First-principles data

r2SCAN meta-GGA run on TbAgPd₆O₈ (space group Pm-3) finished: density = 8.89 g/cm^3, energy relative to competing phases = 17 meV atom⁻¹